polar Pca2₁ ZrO₂ containing In on 6.25% of cation sites together with compensating O-site vacancies on 1.56% of O sites, (001)-oriented film, ε = 0% (biaxial), one Zr₃₀In₂O₆₃ special quasirandom structure, monodomain, x1 along the long cell axis, x3 along P referenced to fluorite by LDA (remark: not checked against measurements) → elastic tensor component C44 80 GPa, elastic tensor component C55 83 GPa, elastic tensor component C66 115 GPa
polar Pca2₁ ZrO₂ containing Ba on 3.12% of cation sites together with compensating O-site vacancies on 1.56% of O sites, (111)-oriented film, ε = -2% (biaxial), one Zr₃₁BaO₆₃ special quasirandom structure, monodomain, x1 along the long cell axis, x3 along P referenced to fluorite by r2SCAN (remark: not checked against measurements) → elastic tensor component C44 86 GPa, elastic tensor component C55 86 GPa, elastic tensor component C66 117 GPa
polar orthorhombic (Pca21) ZrO2 with S on 3.12% of the anion sites, zero stress, Zr₃₂O₆₂S₂ supercell, single domain, axis 1 ∥ long axis, axis 3 ∥ P (fluorite reference) by LDA (remark: not checked against measurements) → elastic tensor component C44 75 GPa, elastic tensor component C55 94 GPa, elastic tensor component C66 127 GPa
polar Pca2₁ HfO₂ containing Fe on 18.8% of cation sites together with compensating O-site vacancies on 4.69% of O sites, 0 GPa, Hf₂₆Fe₆O₆₁ quasirandom supercell, single configuration, single domain, 1-axis on the long axis, 3-axis on the polarization vector as defined from cubic fluorite by HSE06 (remark: not checked against measurements) → elastic tensor component C44 68 GPa, elastic tensor component C55 46 GPa, elastic tensor component C66 91 GPa
ZrO₂:Ge (polar orthorhombic, Pca2_1) with Ge on 6.25% of cation sites and 3.12% of O sites vacant, the vacancies uncompensated, 0 GPa, Zr₃₀Ge₂O₆₂ quasirandom supercell, single configuration, single domain, 1-axis on the long axis, 3-axis on the polarization vector as defined from cubic fluorite by r2SCAN+rVV10 (remark: not checked against measurements) → elastic tensor component C44 80 GPa, elastic tensor component C55 75 GPa, elastic tensor component C66 100 GPa
polar Pca2₁ ZrO₂ containing Lu on 6.25% of cation sites together with compensating O-site vacancies on 1.56% of O sites, (001)-oriented film, ε = +2% (biaxial), one Zr₃₀Lu₂O₆₃ special quasirandom structure, monodomain, x1 along the long cell axis, x3 along P referenced to fluorite by PBEsol (remark: not checked against measurements) → elastic tensor component C44 72 GPa, elastic tensor component C55 59 GPa, elastic tensor component C66 88 GPa
Pca2₁ HfO₂, (111) film with ε_xx = ε_yy = +1% in the film plane, monodomain, index 1 for the long axis, index 3 for the polarization direction relative to fluorite by LDA (remark: not checked against measurements) → elastic tensor component C44 94 GPa, elastic tensor component C55 95 GPa, elastic tensor component C66 138 GPa
polar orthorhombic (Pca21) Hf0.5Zr0.5O2 with Be on 3.12% of the cation sites and compensating vacancies on 1.56% of the O sites, (001) film at -2% biaxial strain, one quasi-random Zr16Hf15BeO63 cell, single domain, axis 1 the long one and 3 along the polarization as counted from fluorite by r2SCAN+rVV10 (remark: not checked against measurements) → elastic tensor component C44 90 GPa, elastic tensor component C55 88 GPa, elastic tensor component C66 132 GPa
polar orthorhombic (Pca21) Hf₀.₂₅Zr₀.₇₅O₂ with Ce on 3.12% of the cation sites, 0 GPa, Zr₂₄Hf₇CeO₆₄ quasirandom supercell, single configuration, single domain, 1-axis on the long axis, 3-axis on the polarization vector as defined from cubic fluorite by r2SCAN (remark: not checked against measurements) → elastic tensor component C44 87 GPa, elastic tensor component C55 83 GPa, elastic tensor component C66 121 GPa
polar Pca2₁ ZrO₂ containing Gd on 6.25% of cation sites together with compensating O-site vacancies on 1.56% of O sites, (001)-oriented film, ε = -1% (biaxial), one Zr₃₀Gd₂O₆₃ special quasirandom structure, monodomain, x1 along the long cell axis, x3 along P referenced to fluorite by PBEsol (remark: not checked against measurements) → elastic tensor component C44 70 GPa, elastic tensor component C55 76 GPa, elastic tensor component C66 113 GPa
Hf₀.₅Zr₀.₅O₂ in the polar orthorhombic Pca2_1 structure with Y replacing 6.25% of the cations and O vacancies on 1.56% (compensating) and 1.56% (uncompensated) of the O sites, 0 GPa, Hf₁₅Zr₁₅Y₂O₆₂ quasirandom supercell, single configuration, single domain, 1-axis on the long axis, 3-axis on the polarization vector as defined from cubic fluorite by HSE06 (remark: not checked against measurements) → elastic tensor component C44 86 GPa, elastic tensor component C55 73 GPa, elastic tensor component C66 112 GPa
Gd,Ti-codoped polar orthorhombic (Pca2_1) HfO₂ with Gd on 6.25% and Ti on 3.12% of the cation sites and compensating vacancies on 1.56% of the O sites, 0 GPa, Hf₂₉Gd₂TiO₆₃ quasirandom supercell, single configuration, single domain, 1-axis on the long axis, 3-axis on the polarization vector as defined from cubic fluorite by LDA (remark: not checked against measurements) → elastic tensor component C44 85 GPa, elastic tensor component C55 85 GPa, elastic tensor component C66 124 GPa
polar Pca2₁ HfO₂ containing Be on 3.12% of cation sites together with compensating O-site vacancies on 1.56% of O sites, (111)-oriented film, ε = +2% (biaxial), one Hf₃₁BeO₆₃ special quasirandom structure, monodomain, x1 along the long cell axis, x3 along P referenced to fluorite by r2SCAN+rVV10 (remark: not checked against measurements) → elastic tensor component C44 85 GPa, elastic tensor component C55 59 GPa, elastic tensor component C66 103 GPa
HfO₂ in the polar orthorhombic (Pca2₁) phase with anion-site N (6.25%) and compensating vacancies on 3.12% of the O sites, zero stress, Hf₃₂O₅₈N₄ supercell, single domain, axis 1 ∥ long axis, axis 3 ∥ P (fluorite reference) by PBEsol (remark: not checked against measurements) → elastic tensor component C44 77 GPa, elastic tensor component C55 79 GPa, elastic tensor component C66 107 GPa
polar orthorhombic (Pca21) Hf0.5Zr0.5O2 with La on 6.25% of the cation sites and F on 3.12% of the anion sites, stress-free, one quasi-random Hf15Zr15La2O62F2 cell, single domain, axis 1 the long one and 3 along the polarization as counted from fluorite by r2SCAN+rVV10 (remark: not checked against measurements) → elastic tensor component C44 86 GPa, elastic tensor component C55 82 GPa, elastic tensor component C66 118 GPa
cation-codoped polar orthorhombic Hf₀.₅Zr₀.₅O₂ containing Al (12.5% of cation sites) and Nb (12.5% of cation sites), 0 GPa, Hf₁₂Zr₁₂Al₄Nb₄O₆₄ quasirandom supercell, single configuration, single domain, 1-axis on the long axis, 3-axis on the polarization vector as defined from cubic fluorite by r2SCAN+rVV10 (remark: not checked against measurements) → elastic tensor component C44 76 GPa, elastic tensor component C55 52 GPa, elastic tensor component C66 95 GPa